## pyrite-type rhodium ditelluride, P replacing Te, sublattice concentration 1/16
r²SCAN results
ΔE_sub: 0.12 eV

## AlKO4Si (P31c), Ga replacing Si, sublattice concentration 1/6
PBEsol results
ΔE_sub: 6.02 eV

## Sr3LaSi8 (R32), Ge substituting for Si (site 1 of 2), 1 in 16
PET-MAD-S 1.6 (machine-learned potential) results
ΔE_sub: -0.10 eV

## CrN2Ti (P4/mmm), Mn replacing Cr, sublattice concentration 1/8
r²SCAN results
ΔE_sub: 0.21 eV

## As4Ga3In3P2 (Pm), Si replacing P (next to 1 Ga and 3 In), sublattice concentration 1/4
vdW-DF-C09 results
remark: doubtful: it includes the strain energy of another functional's geometry
ΔE_sub: 1.42 eV

## half-Heusler yttrium platinum bismuthide, Si replacing Bi, sublattice concentration 1/8
PBEsol results
remark: doubtful: it includes the strain energy of another functional's geometry
ΔE_sub: 0.43 eV

## Cs2SiF6 (Fm-3m), Sb substituting for Si, 1 in 4
PET-OMat-S+D3(BJ) (machine-learned potential) results
ΔE_sub: 5.45 eV

## GeSi2 (P-3m1), As replacing Ge, sublattice concentration 1/8
RPBE results
remark: doubtful: it includes the strain energy of another functional's geometry
ΔE_sub: 0.56 eV

## MoS3SeW (P3m1), Bi replacing W, sublattice concentration 1/4
PBE+D3(BJ) results
ΔE_sub: 5.76 eV

## AlGa4InP6 (P3m1), Fe replacing Ga (site 1 of 4), sublattice concentration 1/12
PBEsol results
ΔE_sub: 1.72 eV

## AlAs2Ga3P2 (P1), Cd replacing Ga (site 3 of 3), sublattice concentration 1/12
PBE results
remark: doubtful: it includes the strain energy of another functional's geometry
ΔE_sub: 1.35 eV

## MoSe2Te2W (P-6m2), Ta replacing Mo, sublattice concentration 1/4
rev-vdW-DF2 results
ΔE_sub: 0.12 eV

## Ge6Ti9W (Amm2), Sb replacing Ge (site 2 of 4), sublattice concentration 1/12
SevenNet-0 (machine-learned potential) results
ΔE_sub: 0.78 eV

## Sr2NBr (R-3m), O substituting for N, 1 in 7
PBE results
ΔE_sub: -2.78 eV

## Cd2HgS3 (Imm2), In replacing Cd, -0.75% (001) epitaxial strain, dopant fraction 1/10
SevenNet-l3i5 (machine-learned potential) results
ΔE_sub: 0.08 eV

## Se2Sn3Te (P-3m1), Br replacing Te, sublattice concentration 1/4
revTPSS results
remark: doubtful: it includes the strain energy of another functional's geometry
ΔE_sub: 0.14 eV

## Si4TaTi3 (Pmmm), Zr replacing Ta, sublattice concentration 1/4
r²SCAN results
ΔE_sub: -0.45 eV

## CdO3Sn2 (C2/m), N replacing O (next to 1 Cd and 3 Sn), sublattice concentration 1/18
PBE+D3(BJ) results
ΔE_sub: 3.58 eV

## Pt2Si (Fmmm), Fe substituting for Pt, under +1.2% of biaxial strain in the (110) plane, 1 in 16
PBEsol results
ΔE_sub: 1.25 eV

## HPSr2 (P3m1), Ba replacing Sr (6-fold site), sublattice concentration 1/18
PBE results
remark: doubtful: it includes the strain energy of another functional's geometry
ΔE_sub: -0.08 eV

## B2 NiGa (Pm-3m), Cu substituting for Ni, 1 in 16
MACE-MPA-0 (machine-learned potential) results
ΔE_sub: 0.77 eV

## willemite-II silicon nitride, Al replacing Si, sublattice concentration 1/12
r²SCAN results
ΔE_sub: 1.03 eV

## S3Sn2Te (Ima2), In replacing Sn (next to 4 S and 2 Te), sublattice concentration 1/8
PBE results
ΔE_sub: -0.15 eV

## AlN (aluminum nitride), Si replacing Al in a sheet, sublattice concentration 1/16
PBE results
remark: doubtful: it includes the strain energy of another functional's geometry
ΔE_sub: 1.50 eV

## Ag3AsO4 (silver orthoarsenate) (P-43n), Sn replacing As, sublattice concentration 1/4
PET-OMat-S (machine-learned potential) results
ΔE_sub: 0.89 eV

## CuAu-ordered AsGa2Sb (P-4m2), Se replacing Sb, sublattice concentration 1/8
PET-OMat-S (machine-learned potential) results
ΔE_sub: -0.63 eV

## Ge2Pd2Sr (I4/mmm), Ga replacing Ge, sublattice concentration 1/10
r²SCAN results
ΔE_sub: -0.09 eV

## SiGe (Pm), P substituting for Si (site 4 of 4), 1 in 16
LDA results
ΔE_sub: 0.32 eV

## rock-salt strontium selenide (Fm-3m), As replacing Se, sublattice concentration 1/16
PBE results
remark: doubtful: it includes the strain energy of another functional's geometry
ΔE_sub: 3.01 eV

## GeSiTi2 (Pmmm), In replacing Ge, sublattice concentration 1/8
LDA results
remark: doubtful: it includes the strain energy of another functional's geometry
ΔE_sub: 1.07 eV

## Ge7Si5 (P3m1), B replacing Si (site 1 of 5), sublattice concentration 1/15
PET-OMAD-S (machine-learned potential) results
ΔE_sub: 0.54 eV

## zinc-blende GeSn, B replacing Sn, sublattice concentration 1/16
SevenNet-l3i5 (machine-learned potential) results
ΔE_sub: 0.83 eV